| crystal | case | theory | Ge-F distance at the transition state (a bond that the reaction forms) [Å] | scissile F–C bond length in the transition structure [Å] | ν_imag(TS) (lower bound) [cm⁻¹] |
|---|---|---|---|---|---|
| Ge(100)-(2×1), with one H on each dimer atom | etch step (*Ge)2(*GeH)Ge• + CH2F2(g) → (*Ge)2(*GeH)GeF + CH2F(g) (the dangling bond taking F from CH2F2), 1.28 nm² cell | r2SCAN+rVV10 | 2.04 | 1.79 | 626 |